Computed values

1. Cs4RbAuO2Se (space group P4/mmm): SevenNet-l3i5 (machine-learned potential) elastic modulus C44 3.45 GPa, Poisson's ratio (Voigt–Reuss–Hill average) 0.352, aggregate compressional wave velocity V_P 2.534 km/s, v_t (polycrystal) 1.212 km/s, elastic-constant Debye temperature T_D 120.7 K
2. Sr2GaP2O8F2 (space group P2_1/c), ε_biax = +1.5% in the (001) plane, all other strains zero: PET-OMAD-S+D3(BJ) (machine-learned potential) (remark: without LO-TO splitting) ω_max(Γ) 1030 cm-1
3. Hg3SiS2F6 (space group P-3m1): MS0 theoretical band gap 3.34 eV
4. Ga2GeO5 (space group C2/c): PBEsol mean atomic volume 11.2 Å³ per atom
5. boron phosphide (BP) (space group P6_3/mmc), under biaxial strain of -0.75% in the (0001) plane: r2SCAN+rVV10 effective mass of electrons 0.42 m₀; vs measured: unstrained BP (zincblende, F-43m): electron mass = 0.67 m_e (300 K)
6. K3NaNb4O12 (space group Im-3m), under biaxial strain of -2.4% in the (111) plane: PET-OMat-S (machine-learned potential) mean atomic volume 12.9 Å³ per atom
7. ScSiSe3 (space group Cmc2_1), fixed ScGeSe3 cell: MS-B86bl density of states within about 0.2 eV of the Fermi energy 0.207 states/eV per atom
8. Cs2N3Br (space group P4/mbm): TASK (remark: doubtful) hole effective mass (harmonic mean over directions) 3.921 m₀
9. Li3BiO4 (space group I-42m): HSE06 theoretical band gap 3.12 eV
10. PdIn8 (space group I4/mmm): PBEsol density 7.962 g/cm^3, mean NN distance 3.014 Å, a 11.36 Å, lattice parameter c 3.311 Å, average nearest-neighbor distance at the 12-coordinate Pd site 3.115 Å
11. Cd3SnTe4 (space group Pm-3m): HSE06 density of states within about 0.2 eV of the Fermi energy 0.149 states/eV per atom
12. Ni2AuAgPb4 (space group P2/m): PET-OMat-S (machine-learned potential) Voigt–Reuss–Hill shear modulus 19.53 GPa, isotropic Young's modulus in the Voigt–Reuss–Hill (VRH) scheme 53.10 GPa, Poisson's ratio (Voigt–Reuss–Hill average) 0.359, aggregate compressional wave velocity V_P 2.776 km/s, v_t (polycrystal) 1.301 km/s, elastic-constant Debye temperature T_D 154.5 K